DFT results

Experimentally, CaGa2P2 (hexagonal, P63/mmc) has a density of 3.853 g/cm³ (single crystal, 200 K, X-ray density). At the DFT (PBE) level, CaGa₂P₂ (space group No. 166) shows a D_calc of 3.734 g/cm^3, a ⟨dNN⟩ of 2.547 Å, a cell parameter a of 3.879 Å, a unit-cell edge length c of 24.72 Å and a ⟨d⟩ from the P site to its 3 NNs of 2.451 Å.
According to MACE-MPA-0 (machine-learned potential), FeMnPtNi (space group Pmmm) (+2% biaxial strain in the (001) plane) has a V/N of 13 Å3/atom.
At the PBE+U level, EuCo12C6 (space group R-3m) shows a calculated Eg sampled on the k-grid (possibly larger than the full-zone gap, set to 0 when less than 0.1 eV) of 0.00 eV.
At the PW91 level, LuIn₂Si (space group No. 123) shows an average vF of 7.394 10⁵ m/s, a G_VRH of 24.98 GPa, a VRH Young's modulus of 66.31 GPa, a C11 of 99.92 GPa, a C12 of 49.19 GPa and a C13 of 48.72 GPa.
According to PET-OMat-S (machine-learned potential), PtPdSn₈ (space group No. 21) (+2% axial strain in the [100] direction) has an elastic strain energy of 2.009 meV/atom and a σ (uniaxial, tension positive) of 1.230 GPa.
At the HSE06@PBE level, Al2SbAs (space group R3m) (-0.8% biaxial strain in the (0001) plane) shows a calculated minimum direct band gap of 1.005 eV.
At the DFT (PBE) level, Dy₄NiAs (space group No. 124) shows a V/N of 25 Å3/atom.
According to PET-OMAD-S+D3(BJ) (machine-learned potential), TiSn₃S₅Se₃ (space group No. 156) has a V/N of 21 Å3/atom.
At the PBE+U level, K₄Mn₃ZnF₁₂ (space group No. 229) shows a maximum local spin moment of 4.670 Bohr magnetons.
At the DFT-LDA level, V₂SnPbH₂ (space group No. 25) shows a magnetization M of 0.0 μB/atom.
According to DFT (PBE), Sn2PbSi (space group Pmm2) (+1.5% biaxial strain in the (001) plane) has a cell parameter a of 4.588 Å, a unit-cell parameter b of 4.656 Å, a unit-cell edge length c of 6.439 Å, a D_calc of 5.706 g/cm^3, a ⟨dNN⟩ of 2.764 Å and a minimum first-shell coordination distance d_min of Si of 2.708 Å.
At the DFT (PBEsol) level, Cu2InAlO4 (space group P-3m1) (remark: doubtful) shows an orientationally averaged electronic relative permittivity εr,∞ of 5.553 and a directionally averaged long-wavelength refractive index of 2.357.
According to PET-OMat-S (machine-learned potential), HgMnSSe (space group No. 8) (+4.5% biaxial strain parallel to (001), zero out-of-plane strain) (remark: doubtful) has an elastic strain energy of 33.05 meV/atom and a mean biaxial stress (tension positive) of 4.056 GPa.
According to DFT (PBE), Mg₄AlNbO₈ (space group No. 82) has a K0 of 97 GPa.
At the DFT (PBEsol) level, Sn₂Si₂CGe₃ (space group No. 160) (under 1 GPa) shows an electronic DOS in a window of about ±0.2 eV centered on the Fermi energy of 0.249 states/eV per atom.
At the DFT (PBEsol) level, LuInN₂ (space group No. 123) shows a V/N of 13 Å3/atom.
According to HSE06@PBE, artroeite (H₂PbAlO₂F₃) (ε_biax = +1.2% in the (001) plane) has a calculated minimum direct band gap of 6.068 eV.
At the PBE+U level, Li₂ScMnF₇ (space group No. 74) shows a cell parameter a of 7.777 Å, a unit-cell parameter b of 10.79 Å and a unit-cell edge length c of 7.136 Å.
According to r2SCAN meta-GGA, ZrTa₃Nb₄N₈ (space group No. 156) (under 6 GPa) has a ΔV/V0 of -1.732 %.
According to DFT (PBEsol), Ga₄Al₂P₃As₃ (space group No. 8) (under uniaxial strain of +3% in the [010] direction, other dimensions fixed) has an electron effective mass m* of 0.08 m₀.
According to DFT (PBE), CsRbTiCl₆ (space group No. 216) has a G_VRH of 4.79 GPa, a VRH Young's modulus of 12.34 GPa, a C11 of 14.67 GPa, a C12 of 7.23 GPa and a C44 of 5.67 GPa.
At the DFT (PBEsol) level, Al₄O₅ (space group No. 63) (under 10 GPa) shows a first-shell Al bond distance (max.) of 1.924 Å and a ΔV/V0 of -6.570 %.
According to DFT (PBEsol), NaMgSb (space group P4/nmm) has a C33 of 53.28 GPa, a C44 of 13.15 GPa, a Hill-averaged Poisson ratio of 0.262, a vL (polycrystal) of 3.817 km s⁻¹, a polycrystalline transverse sound velocity of 2.168 km s⁻¹ and a Debye temperature from elastic constants of 239.1 K.
According to GFN1-xTB (tight binding), InGa₅Sc₂N₈ (space group No. 111) has a V/N of 12 Å3/atom.